Simulation summary

Si-I, C at an interstitial site complexed with substitutional B (Cᵢ–B_Si), charge 0, spin 1/2, about C2v symmetry, nucleus: Si with 1 C at 1.87 Å and 3 Si at 2.34 to 2.44 Å, 1.87 Å from the atom with the most spin, mean of 2 alike by HSE (remark: the isotropic part lacks core polarization) → principal ²⁹Si hyperfine value (smallest in size) 27.6 MHz, principal ²⁹Si hyperfine value (middle in size) 28.7 MHz, principal ²⁹Si hyperfine value (largest in size) 30.1 MHz